DFT results

At the r2SCAN+rVV10 level, monoclinic (P21/c) HfO2 with Ce on 6.25% of the cation sites (clamped to the polar phase's (001) plane at +3% biaxial strain, in its own lowest orientation, one quasi-random Hf30Ce2O64 cell) shows a mean Born effective charge of Ce of 5.41 e, a mean Born effective charge of Hf of 5.16 e and a mean Born effective charge of O of -2.59 e.
At the r2SCAN+rVV10 level, Pca2₁ Hf0.5Zr0.5O2 with 6.25% Ce on the cation sites ((001) film, in-plane biaxial strain +2%, a single quasi-random Hf15Zr15Ce2O64 configuration) shows a mean Born effective charge of Ce of 5.48 e, a mean Born effective charge of Hf of 5.28 e, a mean Born effective charge of Zr of 5.35 e and a mean Born effective charge of O of -2.66 e.